1. ferroelectric orthorhombic HfO2, Sr substituting for Hf neighboring an O vacancy (Sr_Hf–V_O): PBE0 (remark: the host may rearrange around Sr_Hf–v_O(+2)) E_bind (energy cost of separating the pair) for Sr_Hf× + V_O•• → (Sr_Hf–V_O)•• 0.93 eV